DFT results

NbMoS2Se2 (Pm) by rev-vdW-DF2 -> near-Fermi-level density of states (DOS, window half-width ≈ 0.4 eV) 0.380 states/eV per atom